Computed values

Ga2Cu3Dy [P6/mmm, No. 191] by r²SCAN -> mean atomic volume 15.8 Å^3/atom
3R-GaSe, under uniaxial strain of +1.6% in the [11-20] direction, other dimensions fixed by rVV10 -> total energy per atom referenced to zero strain 1.713 meV/atom, tension-positive uniaxial stress 1.314 GPa
VHf3P4 [P3m1, No. 156], constrained to the Hf3TiP4 lattice by HSE -> DOS within ~0.2 eV of EF 0.269 states/eV per atom, spin polarization near the Fermi level -3.45 %, maximum spin magnetic moment on a single atom 2.129 μ_B
In5N2P2As [R3m, No. 160] by HSE -> enthalpy of formation 0.03 eV/atom